| crystal | space group | case | functional | result | experiment |
|---|---|---|---|---|---|
| Ag2Bi2SeS3 | R-3m | - | r2SCAN | net magnetization 0.00 μB per atom | - |
| ZnAl2Sb2Te | Imm2 | - | DD-RSH-CAM with spin-orbit coupling | calculated band-gap energy 1.91 eV | - |
| GdBi3O6 | C2/m | - | r²SCAN+rVV10 | ρ_calc 8.22 g/cm^3; E_coh per atom 4.80 eV/atom | - |
| CaCO2(SO4) | C2/c | - | r2SCAN | ρ_calc 2.19 g/cm^3; E_coh per atom 5.28 eV/atom | - |
| SrFeO2F | Imma | - | a study of an altermagnet's splitting in HSE06 (with r²SCAN's k-mesh correction) | average altermagnetic spin splitting (HSE06) 0.023 eV | - |
| CsRbLu2O4 | P-6m2 | - | an optimally tuned hybrid with spin-orbit coupling | calculated band-gap energy 5.07 eV | - |
| CsGaSe2 | I-4m2 | - | r²SCAN+rVV10 | V/N 29.1 Å^3/atom | - |
| Cs2RbTaS4 | Pnma | - | HSE06 | heat of formation -1.42 eV/atom | - |
| Ag2BaSiSe4 | I-42m | - | r²SCAN+rVV10 | net magnetization 0.00 μB per atom | - |
| Ag2Fe2Cr3O13 | C2 | - | r²SCAN+rVV10 | calculated minimum direct energy gap 1.49 eV | - |
| B1 KBr | - | - | r²SCAN+rVV10 | calculated minimum direct energy gap 5.05 eV | band gap = 7.6 eV |
| KTlF4 | I4_1/a | - | r2SCAN | ε∞ (r2SCAN) 2.56 | - |
| orthorhombic HCl | - | - | rev-vdW-DF2 | ρ_calc 1.61 g/cm^3; formation energy ΔEcp relative to the most competing phases -186 meV/atom | density = 1.507 g/cm³ (rhombic, 81 K) |
| Cs2AuO2Br | Cmcm | - | r²SCAN+rVV10 | heat of formation -1.28 eV/atom | - |
| NbRuGe | Pnma | no spin | r2SCAN | shear modulus G 81 GPa; E-modulus 217 GPa | - |
| CaCoTc2O6 | Pmc21 | - | r²SCAN+U | V/N 11.0 Å^3/atom | - |